Simulation summary

Q: What does ωB97M-V//r²SCAN+rVV10 give for the reaction H2O → OH* + H* (dissociative adsorption) on GaAs(110) surface without adsorbates (1.35 nm² surface cell) (remark: r2SCAN+rVV10 missed its lab check on barriers)?
A: The activation barrier (from the adsorbed state) is 1.71 eV, the transition-state energy (relative to the separated reactants) is 0.78 eV and the reverse barrier is 0.81 eV.

Task: estimate the HSE06 hybrid DFT result for N on O's site near the interface of SiO2 on the polar faces of GaN (1.3 Å into the amorphous SiO2 from interface 1, the Ga face, (0001), of GaN against SiO2, at a site bonded to 1 Ga + 1 Si) (remark: one site in one model; this method missed its lab check).
Answer: isotropic N-14 hyperfine coupling of the atom with the most spin (charge state +2) 52.2 MHz

Task: estimate the ωB97X-D3(BJ) result for the gas-phase protolysis Sc(Me-amd)Cp2 + CH3OH → Sc(CH3O)Cp2 + HMe-amd (HMe-amd: N,N'-dimethylacetamidine, Me-amd: N,N'-dimethylacetamidinate).
Answer: reaction entropy at 298 K and 1 bar 20.3 J/(mol K) and zero-point contribution to the reaction enthalpy 2.4 kJ/mol

Q: What does BEEF-vdW on rev-vdW-DF2 geometries give for an ordered monolayer of the phosphonic acid C2H7O3P (R-PO(OH)2 → RPO3H* + H*, R = ethyl, H* on a surface anion) on bare rutile SnO2(110) (4.66 molecules per nm², 2 per cell) (remark: this kind of calculation missed its lab check; sensitive to the slab's thickness; such changes were mostly too negative; not every molecule is bonded to the surface)?
A: The change in work function on coating (the step in the vacuum level, with no band bending) is -1.94 eV.

Task: estimate the r²SCAN+rVV10 result for the reaction Si-H* + Zr(MeCp)2Me(OMe) → Si-Zr(MeCp)2(OMe)* + CH4 (ligand exchange on a hydrogen-ended surface) on Si(100)-(2×1):H (one H per dimer atom) (1.18 nm² supercell) (remark: its k-points omit Γ, so the gap may be too wide).
Answer: theoretical gap of the thin slab with its surface states (before the step) 1.69 eV and theoretical gap of the thin slab with its surface states (after the step, with any gaseous product gone) 1.67 eV

Task: estimate the result of a mean-field microkinetic model on r²SCAN+rVV10//rev-vdW-DF2 (worse than guessing on published processes) for thermal ALD of Cu on Cu(111) from Cu(hfac)(cod), then N2H4 (doses: 10 Pa for 2 s then 100 Pa for 10 s, with 5 s purges, cod: 1,5-cyclooctadiene, hfac: hexafluoroacetylacetonate) (remark: this model missed its lab check; the precursor already loosens a ligand as it lands; the model has no sink for the precursor's carbon, so any that stays limits growth; self-limited growth, with solid C favoured; growth that counts as self-limited may still rise with the dose).
Answer: net Cu growth per cycle (200 °C) 0.30 atoms/nm² and net Cu growth per cycle (400 °C) 0.76 atoms/nm²

Task: estimate the optB88-vdW on rev-vdW-DF2 geometries result for an ordered monolayer of the carboxylic acid C9H18O2 (R-COOH → RCOO* + ½ H2, R = octyl) on Rh(111) (clean surface) (2-molecule cell, 4.6 molecules/nm²) (remark: not checked against measurements; noisy by about 0.05 eV).
Answer: work function of the uncoated surface 5.46 eV

Task: estimate the r²SCAN on HSE06 geometries result for Ca on Hf's site next to S on O's site in monoclinic HfO2 [P21/c] (charge -1, spin 1/2, on the O site with 3 Hf at a mean 2.08 Å, about C1 symmetry, nucleus: Hf with 6 O at 2.03 to 2.20 Å and 1 S at 2.47 Å, 2.47 Å from the atom with the most spin) (remark: this charge is never the stable one).
Answer: net spin on the atom (in its Voronoi cell) -0.002 electrons

Q: What does DFT (PBEsol) give for the band of the O-H stretch of OH bonded to Hf (the higher in wavenumber of 2 such; one mode per cell) at the reacting site after the step O-H* + O-Hf(OH)3* → (O)2Hf(OH)2* + H2O (earlier: HfCl4 binds at O-H and loses Cl as HCl, then H2O replaces the grafted group's Cl with OH, releasing HCl (three times)) on a-SiO2 (4.1 OH/nm²) (cell area 1.5 nm²) (remark: one small patch, and a learned potential made the glass; the product may have lower forms)?
A: The mean length of the stretching bonds is 0.964 Å.

Task: estimate the r²SCAN-D4/SMD//B3LYP-D4 result for the aqueous cleavage of the Si-Br bond of Si(SiH3)3-Br (a cluster model of silicon after a halogen's etch) by OH⁻ (2 further explicit waters, etchant at 1 mol/L, direct path with no adduct) (remark: this method missed its lab check; no saddle was found, so a constrained structure stands in for it).
Answer: Gibbs energy of the transition state relative to the separated reactants (Si-O forms and Si-Br breaks, 25 °C) 33.7 kJ/mol

Q: What does RPBE//rev-vdW-DF2 give for CH3CHOH on I-precovered Mo(110) (5.3 I/nm²) (surface cell area 1.12 nm²) (remark: the same calculation in rev-vdW-DF2 missed its lab check on clean surfaces; the layer rearranges into a higher form than its reference, and a lower one may exist)?
A: The formation energy (against CH4(g), H2O(g) and H2(g)) is 3.34 eV and the change in adsorption energy from the clean surface (positive if weaker) is 1.20 eV.

Q: What does r2SCAN meta-GGA give for an O atom (bonded to 2 In and 2 Zn at 2.00 to 2.27 Å) in a-InGaZnO (In:Ga:Zn = 3:1:1) (quenched sample no. 5, free of defects) (remark: such values missed their lab check; a learned potential made the glass)?
A: The quadrupole coupling C_Q of ¹⁷O is 2.84 MHz and the field-gradient asymmetry η is 0.79.

Task: estimate the DFT-LDA result for antipolar orthorhombic (Pbca) Hf0.5Zr0.5O2 with Mg on 6.25% of the cation sites and compensating vacancies on 3.12% of the O sites (clamped to the polar phase's (001) plane at 0% biaxial strain, in its own lowest orientation, one quasi-random Hf15Zr15Mg2O62 cell) (remark: not checked against measurements).
Answer: energy relative to the polar Pca21 film -12.5 meV per formula unit

Task: estimate the r²SCAN+rVV10 result for the band of the bend of OH bonded to Si (one mode per cell) at the reacting site after the step O-H* + SiMe3(NMe2) → O-SiMe3* + HNMe2 on β-Si3N4(0001) (OH: 6.0 nm⁻², NH: 6.0 nm⁻²) (cell area 1.5 nm²) (remark: the product may have lower forms).
Answer: share of the named motion in the band 77 %

Q: What does r²SCAN+rVV10 give for the etch step *LaBr2 + HBr(g) → *LaBr2-Br + H (on 1 O), where Br is shared with La (HBr splitting its H-Br bond; once the site has reacted with 2 HBr) on bare hex-La2O3(0001) (1.20 nm² surface cell) (remark: the saddle may be that of another motion)?
A: The zero-point correction to the activation barrier (from the adsorbed state) is -0.02 eV and the zero-point correction to the transition-state energy (relative to the separated reactants) is 0.02 eV.

Q: What does CCSD(T) with measured sublimation enthalpies give for the reaction Pt(CH3)2(cod)(g) + 20 N2O(g) → Pt(s) + 10 CO2(g) + 9 H2(g) + 20 N2(g) (cod: 1,5-cyclooctadiene)?
A: The reaction enthalpy at 298 K is -59.78 eV.